Computed values

r²SCAN+rVV10 gives the removal of one surface atom as HfF(g) on F/HfN(100) with 14.7 F atoms nm⁻² adsorbed on the originally clean surface (0.81 nm² cell) (remark: not checked against measurements; a rebuilt layer, which a real surface needn't reach; an upper bound; r2SCAN+rVV10's magnetism here may be an artefact) a removal energy (at the easiest site found, with any ligands taken from the surface) of 7.77 eV.
rev-vdW-DF2//r²SCAN+rVV10 gives the etch step *GaCl + HCl(g) → *GaCl-Cl + H (on 1 As), where Cl is shared with Ga (HCl splitting its H-Cl bond; once the site has reacted with 1 HCl) on uncovered GaAs (110) crystal face (1.35 nm² cell) (remark: not checked against measurements) an adsorption energy before reaction (negative if bound) of -0.67 eV and a reaction energy (from the separated reactants to the product) of -0.33 eV.
r²SCAN gives the Sc_Si–Oᵢ complex in 4H-SiC (4H polytype, charge -1, on the Si site with 4 C at 1.88 to 1.89 Å and the C site with 4 Si at 1.89 Å) (remark: such values missed their lab check) an initial-state C 1s binding-energy shift from the perfect crystal (mean over 2 atoms 3.1 Å from the defect's centre) of -0.47 eV, an initial-state Si 2p binding-energy shift from the perfect crystal (mean over 2 atoms 3.6 Å from the defect's centre) of -0.56 eV, an initial-state C 1s binding-energy shift from the perfect crystal (one atom 3.8 Å from the defect's centre) of -0.07 eV, an initial-state C 1s binding-energy shift from the perfect crystal (one atom 3.9 Å from the defect's centre) of 0.02 eV and an initial-state Si 2p binding-energy shift from the perfect crystal (one atom 4.0 Å from the defect's centre) of -0.59 eV.
r²SCAN+rVV10//rev-vdW-DF2 predicts that cyclo[C(CH2)CCHCHCH] adsorbed on Al-terminated D023-ZrAl3(110) (remark: the same calculation in rev-vdW-DF2 missed its lab check) has a formation energy (against CH4(g) and H2(g)) of 7.44 eV.